[r2SCAN on HSE06 geometries] monoclinic zirconium oxide, La(Zr)–La(Zr) center, charge -1, spin 1/2, about C1 symmetry, nucleus: Zr with 7 O at 2.05 to 2.27 Å, 2.18 Å from the atom with the most spin (remark: this charge is never the stable one; the isotropic part lacks core polarization; in a test radical the isotropic part was over 25% off the all-electron value): ⁹¹Zr anisotropic hyperfine coupling constant b (A∥ = a + 2b) = 0.41 MHz
[r2SCAN on HSE06 geometries] bixbyite yttrium(III) oxide, Zr(Y)–Hf(Y) center, charge +1, spin 1/2, on the Y site with 6 O at a mean 2.28 Å and the Y site with 6 O at a mean 2.28 Å, about C1 symmetry, nucleus: Zr with 6 O at 2.11 to 2.26 Å, part of the defect and with the most spin (remark: hardly checked against measurements for such a metal; the orbital term is left out, and may be large; the isotropic part lacks core polarization; in a test radical the isotropic part was over 25% off the all-electron value): ⁹¹Zr anisotropic hyperfine coupling constant b (A∥ = a + 2b) = -10.2 MHz